DFT results

Fe4GaPb (Amm2)
functional: r2SCAN meta-GGA
density: 8.50 g/cm³
cohesive energy: 3.89 eV/atom
states at Fermi level: 0.604 per eV per atom

Au5Cu2Ni (111) surface (P4/mmm, tetragonal), spin polarisation off
functional: r2SCAN meta-GGA
work function: 4.88 eV

BiHf16O48RhTi6 (Cmmm, orthorhombic)
functional: r2SCANh
computed band gap with spin-orbit coupling: 1.93 eV
density: 8.18 g/cm³
energy above competing phases: 71 meV/atom

BiPr5Pt2 (I4/mcm, tetragonal)
functional: GGA-PBEsol
density: 9.59 g/cm³
states at Fermi level: 0.96 per eV per atom

BiC2InZr3 (001) surface (P2_1/m, monoclinic)
functional: r2SCAN meta-GGA
surface energy: 0.42 J/m²

As30B28NiSi4 (R3m, rhombohedral)
functional: r2SCAN meta-GGA
energy of formation: -0.08 eV per atom

BaBeSi (P63/mmc), (10-12) surface
functional: r2SCAN+rVV10
work function: 2.78 eV

K3Na(SO4)2 (P-3m1)
functional: r2SCAN meta-GGA
density: 2.73 g/cm³
energy above competing phases: -4 meV/atom
cohesive energy: 4.34 eV/atom
observed: density 2.66 g/cm³ (aphthitalite)

GeIn2N4Zn (I-42m, tetragonal)
functional: r2SCAN meta-GGA
shear modulus: 72 GPa
Young's modulus: 187 GPa

Mo2O8Pb (I-4, tetragonal)
functional: r2SCAN+U
shear modulus: 17 GPa
Young's modulus: 48 GPa

BBrH4Na2 (I4_1/a, tetragonal)
functional: r2SCAN+rVV10
net moment: 0.00 μB per atom

As2Ca3Cd2Se2 (R-3m, rhombohedral)
functional: DD-RSH-CAM with spin-orbit coupling
computed excess of the least direct gap over the band gap by DD-RSH-CAM: 0.03 eV